Computed values

Compound	Symmetry	Method	Result
tetragonal AlMnLa$_2$O$_6$	P4/mmm, #123	r2SCAN+U	absolute value of eQV_zz/h at the aluminum nucleus 4.52 MHz; highest Al NQR frequency 1.36 MHz
tetragonal RuNiYGe$_2$	I$\bar{4}$m2, #119	r2SCAN	absolute value of eQV_zz/h at the germanium nucleus 29.6 MHz; highest Ge NQR frequency 4.77 MHz
rhombohedral In$_2$Zn$_2$Ca$_2$Sr	R$\bar{3}$m, #166	r2SCAN	absolute value of eQV_zz/h at the calcium nucleus 1.12 MHz; highest Ca NQR frequency 0.239 MHz; EFG V$_{zz}$ (Zn) 8.56 ×10²¹ V/m²; η$_Q$(Zn) 0.00; absolute value of eQV_zz/h at the zinc nucleus 25.2 MHz; highest Zn NQR frequency 7.57 MHz
orthorhombic NbHfN$_2$	Pbcm, #57	r2SCAN	absolute value of eQV_zz/h at the niobium nucleus 9.21 MHz; highest Nb NQR frequency 1.54 MHz
tetragonal Bi$_2$MgCa	I4/mmm, #139	r2SCAN+rVV10	absolute value of eQV_zz/h at the magnesium nucleus 0.514 MHz; highest Mg NQR frequency 0.154 MHz
monoclinic LaGeS$_3$	P2$_1$/c, #14	r2SCAN	absolute value of eQV_zz/h at the germanium nucleus 28.8 MHz; highest Ge NQR frequency 4.69 MHz
orthorhombic AlCu$_2$CaSi	Imm2, #44	r2SCAN	absolute value of eQV_zz/h at the aluminum nucleus 2.75 MHz; highest Al NQR frequency 0.797 MHz; EFG V$_{zz}$ (Si) 0.82 ×10²¹ V/m²; η$_Q$(Si) 0.52
hexagonal CoUGe	P6$_3$/mmc, #194	r2SCAN	absolute value of eQV_zz/h at the germanium nucleus 21.9 MHz; highest Ge NQR frequency 3.64 MHz
hexagonal BiCuBa	P6$_3$/mmc, #194	r2SCAN+rVV10	absolute value of eQV_zz/h at the copper nucleus 40.8 MHz; highest Cu NQR frequency 20.4 MHz; EFG V$_{zz}$ (Bi) -24.8 ×10²¹ V/m²; η$_Q$(Bi) 0.00; absolute value of eQV_zz/h at the bismuth nucleus 254 MHz; highest Bi NQR frequency 42.3 MHz
Tl3I2Br	Immm	r2SCAN+rVV10	absolute value of eQV_zz/h at the bromine nucleus 10.8 MHz; highest Br NQR frequency 6.09 MHz
triclinic C$_{10}$H$_{16}$BrN$_2$O$_2$S$_4$Sb	P$\bar{1}$, #2	r2SCAN+rVV10	absolute value of eQV_zz/h at the bromine nucleus 177 MHz; highest Br NQR frequency 89.0 MHz
monoclinic CrCoSe$_4$	P2/m, #10	r2SCAN+rVV10	absolute value of eQV_zz/h at the chromium nucleus 2.28 MHz; highest Cr NQR frequency 1.24 MHz
CaBiSbO6	P-31c	r2SCAN	absolute value of eQV_zz/h at the bismuth nucleus 168 MHz; highest Bi NQR frequency 27.9 MHz; EFG V$_{zz}$ (Sb) 4.53 ×10²¹ V/m²; η$_Q$(Sb) 0.00; absolute value of eQV_zz/h at the antimony nucleus 59.5 MHz; highest Sb NQR frequency 17.9 MHz
monoclinic Ru$_2$Ba$_2$Ge$_2$N	C2/m, #12	r2SCAN	absolute value of eQV_zz/h at the ruthenium nucleus 14.6 MHz; highest Ru NQR frequency 3.96 MHz; EFG V$_{zz}$ (Ge) 6.33 ×10²¹ V/m²; η$_Q$(Ge) 0.10; absolute value of eQV_zz/h at the germanium nucleus 30.0 MHz; highest Ge NQR frequency 4.99 MHz
triclinic C$_{12}$H$_{11}$NO$_2$S	P$\bar{1}$, #2	r2SCAN+rVV10	absolute value of eQV_zz/h at the sulfur nucleus 39.1 MHz; highest S NQR frequency 21.6 MHz
hexagonal CuCaP	P6$_3$/mmc, #194	r2SCAN	absolute value of eQV_zz/h at the copper nucleus 62.5 MHz; highest Cu NQR frequency 31.3 MHz; EFG V$_{zz}$ (P) -0.87 ×10²¹ V/m²; η$_Q$(P) 0.00
orthorhombic PdIr$_2$V	Ama2, #40	r2SCAN	absolute value of eQV_zz/h at the palladium nucleus 36.0 MHz; highest Pd NQR frequency 10.6 MHz
monoclinic AlGaBaO$_4$	C2, #5	r2SCAN	absolute value of eQV_zz/h at the gallium nucleus 13.4 MHz; highest Ga NQR frequency 7.36 MHz; EFG V$_{zz}$ (Al) 0.80 ×10²¹ V/m²; η$_Q$(Al) 0.19; absolute value of eQV_zz/h at the aluminum nucleus 2.84 MHz; highest Al NQR frequency 0.847 MHz
trigonal FeGeSbO$_6$	P$\bar{3}$1c, #163	r2SCAN+U	absolute value of eQV_zz/h at the oxygen nucleus 6.95 MHz; highest O NQR frequency 2.08 MHz
tetragonal Ir$_2$CoTa	P4/mmm, #123	r2SCAN	absolute value of eQV_zz/h at the cobalt nucleus 32.6 MHz; highest Co NQR frequency 6.98 MHz
tetragonal NiCa$_2$SrBa	P4/mmm, #123	r2SCAN	absolute value of eQV_zz/h at the strontium nucleus 8.98 MHz; highest Sr NQR frequency 1.50 MHz; EFG V$_{zz}$ (Ca) -3.31 ×10²¹ V/m²; η$_Q$(Ca) 0.04; absolute value of eQV_zz/h at the calcium nucleus 3.27 MHz; highest Ca NQR frequency 0.700 MHz
monoclinic GaCoCe	C2/m, #12	r2SCAN	absolute value of eQV_zz/h at the gallium nucleus 25.6 MHz; highest Ga NQR frequency 14.7 MHz
Cs2ThBr4F2	C2/m	r2SCAN+rVV10	absolute value of eQV_zz/h at the thorium nucleus 4032 MHz; highest Th NQR frequency 1205 MHz; EFG V$_{zz}$ (Br) 7.47 ×10²¹ V/m²; η$_Q$(Br) 0.90; absolute value of eQV_zz/h at the bromine nucleus 55.8 MHz; highest Br NQR frequency 31.5 MHz
ZrPt7Ge2	I4/mmm	r2SCAN	absolute value of eQV_zz/h at the germanium nucleus 2.41 MHz; highest Ge NQR frequency 0.402 MHz
BaSrAg	C2/m	r2SCAN	absolute value of eQV_zz/h at the strontium nucleus 15.3 MHz; highest Sr NQR frequency 2.55 MHz; EFG V$_{zz}$ (Ag) 0.96 ×10²¹ V/m²; η$_Q$(Ag) 0.96
trigonal Y$_2$PbI$_2$	P$\bar{3}$m1, #164	r2SCAN+rVV10	absolute value of eQV_zz/h at the iodine nucleus 49.9 MHz; highest I NQR frequency 15.0 MHz
EuPd2As2	I4/mmm	r2SCAN	absolute value of eQV_zz/h at the arsenic nucleus 105 MHz; highest As NQR frequency 52.7 MHz
orthorhombic SnZnMgSc	Pmmm, #47	r2SCAN	absolute value of eQV_zz/h at the magnesium nucleus 3.64 MHz; highest Mg NQR frequency 0.997 MHz; EFG V$_{zz}$ (Zn) -3.69 ×10²¹ V/m²; η$_Q$(Zn) 0.74; absolute value of eQV_zz/h at the zinc nucleus 10.9 MHz; highest Zn NQR frequency 3.01 MHz
orthorhombic Cr$_2$MnTeO$_8$	Cmmm, #65	r2SCAN+U	absolute value of eQV_zz/h at the chromium nucleus 9.75 MHz; highest Cr NQR frequency 5.08 MHz; EFG V$_{zz}$ (Te) -7.60 ×10²¹ V/m²; η$_Q$(Te) 0.75
orthorhombic BiNaGeO$_4$	Pnma, #62	r2SCAN	absolute value of eQV_zz/h at the bismuth nucleus 144 MHz; highest Bi NQR frequency 23.3 MHz; EFG V$_{zz}$ (Ge) 6.99 ×10²¹ V/m²; η$_Q$(Ge) 0.87; absolute value of eQV_zz/h at the germanium nucleus 33.1 MHz; highest Ge NQR frequency 5.17 MHz
monoclinic PuScBa$_2$S$_6$	P2$_1$/c, #14	r2SCAN+rVV10	absolute value of eQV_zz/h at the scandium nucleus 1.88 MHz; highest Sc NQR frequency 0.402 MHz
Rb2Ca2AsP	P4mm	r2SCAN+rVV10	absolute value of eQV_zz/h at the arsenic nucleus 25.8 MHz; highest As NQR frequency 12.9 MHz; EFG V$_{zz}$ (P) 1.26 ×10²¹ V/m²; η$_Q$(P) 0.00